{"compound": "AuCuV2O4", "space_group": "No. 187", "system": "at 15 GPa", "method": "DFT (PBE)", "magnetic moment [μB/atom]": 0.11}